Simulation summary

Calculations on the band of the N-C stretch of CH3 bonded to N (mixed with the N-C stretch of CH2 bonded to C and N; one mode per cell) at the reacting site after the step O-H* + (O)2Hf(NEtMe)2* → (O)3Hf(NEtMe)* + HNEtMe (earlier: Hf(NEtMe)4 binds at O-H and loses NEtMe as HNEtMe, then the grafted group loses NEtMe as HNEtMe to another O-H) on amorphous SiO2 surface carrying 4.1 × 10¹⁴ OH/cm² (1.5 nm² surface cell) with r2SCAN+rVV10 (remark: not checked against measurements; one small patch, and a learned potential made the glass; the product may have lower forms) yield an IR intensity per cell with the field normal to the surface of 0.1 km/mol.